Simulation summary

Interstitial P in zinc-blende GaAs (F-43m) (charge -1, no free-carrier scattering, 1e20 defects/cm³) was studied in PBEsol (partly with r2SCAN force constants) + T-matrix and Boltzmann transport (remark: the same calculation in r2SCAN missed its lab check on dopants that give free carriers; the defect's scattering is probably a little low; from a small supercell, whose images affect the defect strongly), where its average defect scattering rate of 0.5 THz phonons from the force-constant difference alone equals 0.23 ns⁻¹, its average defect scattering rate of 1 THz phonons from the force-constant difference alone equals 7.8 ns⁻¹, its average defect scattering rate of 1.5 THz phonons from the force-constant difference alone equals 87 ns⁻¹, its average defect scattering rate of 2 THz phonons from the force-constant difference alone equals 82 ns⁻¹, its average defect scattering rate of 3 THz phonons from the force-constant difference alone equals 67 ns⁻¹ and its average defect scattering rate of 4 THz phonons from the force-constant difference alone equals 29 ns⁻¹.

C on O's site in wurtzite ZnO (P63mc) (charge +3, 1 unpaired electron, C relaxed off the site, like an interstitial beside a vacancy, no free-carrier scattering, 1e20 defects/cm³) was studied in HSE06 (partly with r2SCAN force constants) + T-matrix and Boltzmann transport (remark: the same calculation in r2SCAN missed its lab check on dopants that give free carriers; the defect's scattering is probably a little low; leaves out scattering by the defect's spin or reorientation; the longest shear waves are probably too slow; rough, as an atom is too loosely held to be harmonic), where its average defect scattering rate of 0.5 THz phonons from the force-constant difference alone equals 110 ns⁻¹ and its average defect scattering rate of 1 THz phonons from the force-constant difference alone equals 38 ns⁻¹.

Within r2SCAN + T-matrix and Boltzmann transport, Sn on Te's site in ZnTe (F-43m) (charge -2, no free-carrier scattering, 1e20 defects/cm³) (remark: this method missed its lab check on dopants that give free carriers; the defect's scattering is probably a little low; the change in the bonds probably reaches beyond the atoms calculated) is found to have an average defect scattering rate of 0.5 THz phonons from the force-constant difference alone of 0.073 ns⁻¹, an average defect scattering rate of 1 THz phonons from the force-constant difference alone of 2.9 ns⁻¹, an average defect scattering rate of 1.5 THz phonons from the force-constant difference alone of 75 ns⁻¹ and an average defect scattering rate of 2 THz phonons from the force-constant difference alone of 51 ns⁻¹.

Within r2SCAN + T-matrix and Boltzmann transport, a Cr-for-Al substitution (Cr_Al) in wurtzite aluminium nitride (charge -1, 4 unpaired electrons, no free-carrier scattering, 1e20 defects/cm³) (remark: this method missed its lab check on dopants that give free carriers; the defect's scattering is probably a little low; leaves out scattering by the defect's spin or reorientation) is found to have an average defect scattering rate of 2 THz phonons from the force-constant difference alone of 1.5 ns⁻¹, an average defect scattering rate of 3 THz phonons from the force-constant difference alone of 14 ns⁻¹, an average defect scattering rate of 4 THz phonons from the force-constant difference alone of 190 ns⁻¹, an average defect scattering rate of 6 THz phonons from the force-constant difference alone of 110 ns⁻¹, an average defect scattering rate of 8 THz phonons from the force-constant difference alone of 92 ns⁻¹ and an average defect scattering rate of 12 THz phonons from the force-constant difference alone of 89 ns⁻¹.

Within r2SCAN + T-matrix and Boltzmann transport, a Ta-for-C substitution (Ta_C) in 4H-carborundum (4H polytype, quasi-cubic (k) C site, charge +2, 1 unpaired electron, Ta relaxed off the site, no free-carrier scattering, 1e20 defects/cm³) (remark: this method missed its lab check on dopants that give free carriers; the defect's scattering is probably a little low; leaves out scattering by the defect's spin or reorientation) is found to have an average defect scattering rate of 2 THz phonons from the force-constant difference alone of 0.46 ns⁻¹, an average defect scattering rate of 3 THz phonons from the force-constant difference alone of 2.6 ns⁻¹, an average defect scattering rate of 4 THz phonons from the force-constant difference alone of 11 ns⁻¹, an average defect scattering rate of 6 THz phonons from the force-constant difference alone of 180 ns⁻¹, an average defect scattering rate of 8 THz phonons from the force-constant difference alone of 190 ns⁻¹ and an average defect scattering rate of 12 THz phonons from the force-constant difference alone of 220 ns⁻¹.

Within r2SCAN + T-matrix and Boltzmann transport, a Cd-for-Ga substitution (Cd_Ga) in monoclinic gallia (octahedral Ga site, charge -1, no free-carrier scattering, 1e20 defects/cm³) (remark: this method missed its lab check on dopants that give free carriers; the defect's scattering is probably a little low; the longest shear waves are probably too slow) is found to have an average defect scattering rate of 1 THz phonons from the force-constant difference alone of 0.19 ns⁻¹.

Within PBEsol (partly with r2SCAN force constants) + T-matrix and Boltzmann transport, a P-for-Ga substitution (P_Ga) in ZnInGaO₄ (IGZO) (R3m, #160) (ordered model, charge +2, no free-carrier scattering, 1e20 defects/cm³) (remark: the same calculation in r2SCAN missed its lab check on dopants that give free carriers; the defect's scattering is probably a little low; the real, disordered material conducts heat much less well) is found to have an average defect scattering rate of 0.5 THz phonons from the force-constant difference alone of 0.016 ns⁻¹.

A C-for-N substitution (C_N) in beta-trisilicon tetranitride (P6₃/m, #176) (2c (on the threefold axis) N site, charge +1, C relaxed off the site, no free-carrier scattering, 1e20 defects/cm³) was studied in r2SCAN + T-matrix and Boltzmann transport (remark: this method missed its lab check on dopants that give free carriers; the defect's scattering is probably a little low; this method makes the pure crystal's conductivity far too high), where its average defect scattering rate of 2 THz phonons from the force-constant difference alone equals 0.27 ns⁻¹, its average defect scattering rate of 3 THz phonons from the force-constant difference alone equals 2.9 ns⁻¹, its average defect scattering rate of 4 THz phonons from the force-constant difference alone equals 4.0 ns⁻¹, its average defect scattering rate of 6 THz phonons from the force-constant difference alone equals 53 ns⁻¹, its average defect scattering rate of 8 THz phonons from the force-constant difference alone equals 79 ns⁻¹ and its average defect scattering rate of 12 THz phonons from the force-constant difference alone equals 91 ns⁻¹.